| formula | space group | case | theory | remark | result |
|---|---|---|---|---|---|
| indium(II) telluride | P63/mmc | 2D form, 3 layers | PBE+D3(BJ) | - | ionisation energy 4.89 eV |
| diiron trioxide | R-3c | (0001) surface plane, 8.9 Å film | WC | - | DOS within ~0.2 eV of E_F 1.006 states/eV per atom; spin polarization near the Fermi level -49.18 %; largest local spin magnetic moment μ_spin 3.346 μ_B |
| TaFe | Pm-3m | - | DFT (LDA) | - | net magnetic moment μ 0.46 Bohr magnetons per atom |
| cooperite (platinous sulfide) | - | (101) surface plane, 18.3 Å film | DFT (PBE) | - | electron affinity (EA) 5.08 eV |
| Hf4Al3 | Cmmm | substitutional Zn on the Al site (ZnAl), 1 in 12 | DFT (PBEsol) | - | substitutional energy 0.28 eV |
| LiPS3 | C2/m | (110) surface plane, 11.3 Å film | vdW-DF2 | - | theoretical band gap 2.08 eV |
| Ga3As2Sb | P3m1 | substitutional Ge on the Sb site (GeSb) (site 2 of 2), 1 in 6 | DFT (PBE) | - | substitutional energy 0.32 eV |
| Ga6TeSe5 | - | 2D form | HSE06+D3(BJ) | doubtful | ionisation energy 5.95 eV |